First-principles data

Calculations on SrW in contact with amorphous Al2O3 with r2SCAN with HSE06 band edges (remark: a learned potential made the glass; doubtful) yield a hole Schottky barrier of 5.118 eV.
With r2SCAN with HSE06 band edges, we obtain for Ag on AlSb(001) (remark: this method failed a lab check: a barrier's change between two contacts on one III–V crystal; this method failed a lab check: a barrier's change between two nitrides or other such compounds on Si or Ge) an electron Schottky barrier of 1.00 eV and a hole Schottky barrier of 0.58 eV.